Within optB86b-vdW, SrCaAuGa intermetallic [R3m] is found to have a density of electronic states g(E) within roughly 0.2 eV on either side of the Fermi level of 0.746 states/eV per atom and a mean Fermi speed of 4.014 10⁵ m/s.
Within OFR2, SrRhGa intermetallic [P4/nmm] (-0.75% biaxial strain in the (001) plane) is found to have a density of electronic states g(E) within roughly 0.2 eV on either side of the Fermi level of 0.318 states/eV per atom, a total energy per atom referenced to zero strain of 1.741 meV/atom and an average in-plane stress (σ_xx + σ_yy)/2 (tensile > 0) of -0.883 GPa.
sodium lithium silver arsenide (NaLiAgAs) [F-43m] was studied in PBEsol+D3(BJ), where its atomic volume equals 16.2 Å^3/atom.
rubidium silver platinum fluoride (RbAgPtF6) [P312] was studied in r²SCAN, where its length of lattice vector a equals 6.013 angstrom, its density ρ equals 4.806 g/cc and its avg. NN distance r_NN equals 2.099 angstrom.
ordered Li3As0.5P0.5 [P-6m2] was studied in r2SCAN+SOC, where its formation energy per atom equals -0.81 eV per atom.
CrTe2 (chromium ditelluride) [Cmcm] was studied in LDA, where its atomic volume equals 23.6 Å^3/atom.
Within r²SCAN, wurtzite aluminum arsenide is found to have a K_0 of 76 GPa. Measurements on AlAs (zincblende, F-43m) find a bulk modulus of 77 GPa.
beta-BaZn2As2 [I4/mmm] was studied in PBEsol, where its density of electronic states g(E) within roughly 0.2 eV on either side of the Fermi level equals 0.057 states/eV per atom.